Simulation summary

Ba2SrCl6 [Immm]; PET-OMat-S (machine-learned potential); K0 30 GPa
HfMgO3 [#148]; SevenNet-0 (machine-learned potential); K0 146 GPa
In3AlPt4Ta4 [#215]; PBEsol; K0 180 GPa
Zr4Cu3AuAlGa3 [R3m]; PBEsol; K0 124 GPa
CaSrSi [#129]; SevenNet-l3i5 (machine-learned potential); K0 34 GPa
Hf2PSe [#160]; PET-OMat-S (machine-learned potential); K0 111 GPa
FeMnMo2V4 [#25]; r²SCAN; K0 243 GPa
Hf6GeAs2 [P-62m]; PBEsol; K0 146 GPa